Calculated properties

| Crystal | Functional | Result |
|---|---|---|
| substitutional arsenic dopant at the amorphous-Ti₀.₅₀Si₀.₅₀-on-Si contact (wide sample 5, atomic layer 1, Si site 7, neighbouring atoms: 1 Ti and 3 Si) | HSE06 (VASP, unrelaxed) | dopant segregation energy referenced to the bulk -0.62 eV; change in electron barrier height (ΔΦB,n) -0.128 eV |
| BF + H₃C–SiH₃ insertion reaction | CCSD(T) (Psi4, basis: cc-pV(T+d)Z) | singlet–triplet splitting of the attacking species 349.71 kJ mol⁻¹ |
| hydrogen diffusion via Si⁰-Si³⁺-O in Si(110)/SiO₂ interface model H (entry 52, d(Si-Si) = 2.31 Å, ∠Si-O-Si = 146°) | r2SCAN (CP2K, relaxed, force limit: 0.02, mesh basis: TZV2P) | activation energy for migration 1.14 eV |
| tin impurity occupying silicon site 1 in plane 2, surrounded by 4 Si, at an amorphous Mo₀.₃₃Si₀.₆₇ contact on silicon (sample 2) | r2SCAN (our DFT code, on VASP's structure, k points: 4, spin orbit: False) | dopant segregation energy referenced to the bulk -0.07 eV; change in electron barrier height (ΔΦB,n) -0.084 eV |
| Σ = 7 (123) CSL boundary in copper (cell multiplied by 2) with S inserted at interstitial position 3 and C in place of the tightly packed Cu atom | r2SCAN meta-GGA | segregation energy per point defect -0.64 eV; specific grain-boundary energy 0.53 J m-2; excess volume Vex 0.675 angstrom; specific GB resistivity γ 0.563 fΩ m² |
| Se migration along O-Si⁴⁺-O at the Si(001)/SiO₂ interface (model B, around site 21, Si-O-Si angles 150° and 141°) | PET-MAD (a learned potential, repeats: 2x2x1) | activation energy for migration 0 eV |
| (10-12) grain boundary in Ru with interstitial O at site 1 and substitutional O at the loose site | r2SCAN meta-GGA | segregation energy per point defect -1.51 eV; specific grain-boundary energy -1.82 J m-2; excess volume Vex 1.19 angstrom; specific GB resistivity γ 0.885 fΩ m² |
| a Σ17(410) grain boundary in Cu with S for its roomy atom | r2SCAN (CP2K, on a learned potential's structure, mesh ang: 28, transmission mesh ang: 130) | specific GB resistivity γ 0.755 fΩ m² |
| As hop at the -1.2%-strained Si(110)-SiO₂ interface (model A, entry 29, path Si1+ → Si1+ → O, Si-Si = 2.38 Å, Si-O-Si = 143 deg) | HSE06 hybrid DFT | defect formation energy E_form, taking the atom in crystalline silicon as the reference 2.79 eV; site energy difference (final site minus initial site) 0.780 eV; activation energy for migration 1.22 eV |
| Sb hopping along Si⁰-Si¹⁺-O at a Si(001)/SiO2 interface, model B (entry 66: Si-Si 2.44 Å, Si-O-Si 167°) | HSE06 (VASP, on a learned potential's structure, mesh: 2) | defect formation energy E_form, taking the atom in crystalline silicon as the reference 2.87 eV |
| lead diffusion via Si²⁺ → S_O → Si⁴⁺ at a rough Si(001)–SiO₂ interface (crossing 26, Si–O–Si bond angle of 159°) | HSE06 (CP2K, on relaxed structures, arrangements: 3, auxiliary basis: admm-tz2p) | site energy difference (final site minus initial site) 0.150 eV |
| oxygen on Re(0001) at +9% strain | RPA (GPAW) | E_ads(O) from 1/2 to 1 ML -3.59 eV |
| oxygen on the (111) face of copper subjected to +7.5% strain | BEEF-vdW (VASP, free layers: 3, k points: 16, layers: 6) | ΔE_ads(O, θ = 1/4 ML) -1.73 eV; E_ads(O) from 1/4 to 1/2 ML -0.69 eV |
| a Σ19(116) grain boundary in Mo, second form | r2SCAN meta-GGA | specific grain-boundary energy 2.214 J m-2; excess volume Vex 0.138 angstrom; specific GB resistivity γ 0.886 fΩ m² |
| O-doped Cu Σ7(123) grain boundary (interstitial site 1) | r2SCAN meta-GGA | segregation energy per point defect -0.88 eV; specific grain-boundary energy 0.37 J m-2; excess volume Vex 0.561 angstrom; specific GB resistivity γ 0.779 fΩ m² |
| interfacial Si hop in Si(110)/SiO₂ (model C, path Si³⁺-O-Si⁴⁺, across #13, Si-O-Si = 136°, strain = +3.2%) | HSE06 (CP2K, on a learned potential's structure, auxiliary basis: admm-tz2p) | site energy difference (final site minus initial site) 0.03 eV |
| O/Ni/Ni/Cu(111) at +2% strain | RPA (VASP, k points: 12) | ΔE_ads(O, θ = 1/4 ML) -2.44 eV |
| oxygen on the (0001) face of ruthenium subjected to +2% strain | the mean of r2SCAN and BEEF-vdW | ΔE_ads(O, θ = 1/4 ML) -3.00 eV; E_ads(O) from 1/4 to 1/2 ML -2.31 eV; E_ads(O) from 1/2 to 1 ML -1.82 eV; work function shift at 1/4 ML coverage 0.25 eV; perpendicular O vibrational frequency at 1/4 ML 459 cm^-1; energy of interchanging the first and second layers of the O-covered surface 0.00 eV per atom |
| B hopping along O-Si⁴⁺-O in amorphous SiO2, model B (around 1: Si-O-Si 117° and 130°) | HSE06 hybrid DFT | defect formation energy E_form, taking the atom in crystalline silicon as the reference 3.02 eV; site energy difference (final site minus initial site) -0.160 eV; activation energy for migration 1.99 eV |
| oxygen on the (0001) face of technetium subjected to -2% strain | the mean of r2SCAN and BEEF-vdW | ΔE_ads(O, θ = 1/4 ML) -3.48 eV; E_ads(O) from 1/4 to 1/2 ML -3.22 eV; energy of interchanging the first and second layers of the O-covered surface 0.00 eV per atom |
| Ir Σ11(113) grain boundary with O at interstitial site 1 | r2SCAN (our DFT code, on a learned potential's structure, mesh ang: 24) | segregation energy per point defect -1.73 eV; specific grain-boundary energy -1.67 J m-2 |
| Co Σ11(113) with Si_Co at the tight GB site | r2SCAN (our DFT code, grain ang: 15, mesh ang: 45, relaxed ang: 10) | segregation energy per point defect 0.19 eV; specific grain-boundary energy 0.88 J m-2 |
| a Σ13(320) grain boundary in Mo, second form, with C in hole 1 and C in hole 2 | r2SCAN (our DFT code, on a learned potential's structure, mesh ang: 32) | segregation energy per point defect -2.33 eV |
| monolayer Pt/Ru(0001) surface with oxygen adsorbed from 1 L of O₂ at 450 K | r2SCAN (VASP) | differential E_ads(O) at final coverage -0.43 eV; mean adsorption energy of oxygen -0.37 eV |
| lithium migrating along the O-Si(IV)-O linkage at the interface between Si(001) and SiO₂ at a strain of +1.0% and a total charge of +1 (model A, around site 30, Si-O-Si angles of 161° and 154°) | HSE06 hybrid DFT | activation energy for migration 0.94 eV |
| S diffusion step along Si³⁺-O-Si⁴⁺ linkage no. 12 (θ(Si-O-Si) = 136°) at the -0.1%-strained (110) Si/SiO₂ interface (model C) | HSE06 (VASP, on relaxed structures, force limit: 0.015) | activation energy for migration 0.88 eV |
| oxygen on the (111) face of platinum subjected to +2.5% strain | the mean of r2SCAN and BEEF-vdW | ΔE_ads(O, θ = 1/4 ML) -1.30 eV; E_ads(O) from 1/4 to 1/2 ML -0.86 eV; E_ads(O) from 1/2 to 1 ML 0.17 eV; perpendicular O vibrational frequency at 1/4 ML 425 cm^-1; energy of interchanging the first and second layers of the O-covered surface 0.00 eV per atom |
| F hopping along Si³⁺-O-Si³⁺ at a Si(111)/SiO2 interface, model C (across 22: Si-O-Si 136°) at -2.4% strain with charge -1 | HSE06 (CP2K, on relaxed structures) | energy of formation relative to the atom in the silicon crystal and an identically charged host -2.98 eV |
| oxygen on the (111) face of nickel with a layer of cobalt just beneath the top atomic layer | BEEF-vdW (VASP, free layers: 2, k points: 12, layers: 4) | ΔE_ads(O, θ = 1/4 ML) -1.96 eV; work function shift at 1/4 ML coverage 1.02 eV |
| atomic oxygen on the Pd monolayer supported on Rh(111) at a strain of +1% | r2SCAN (our DFT code, four layers) | E_ads(O) from 1/2 to 1 ML 0.8 eV |
| amorphous Ti₀.₅₀Ge₀.₅₀ contact on Ge (sample 3) with B in place of the Ge atom at site 5 in the film (adjacent to 5 Ti and 3 Ge) | r2SCAN meta-GGA | added volume ΔV from the dopant -4.75 Å^3; E_res after dopant removal 0.00021 eV; unrecovered volume change after removing the dopant (magnitude) 0.14 Å^3 |
| oxygen on a monolayer of Pd on Ru(0001), after 10 L of O2 at 450 K | kinetic Monte Carlo on BEEF-vdW (VASP) | O* coverage 0.00 ML |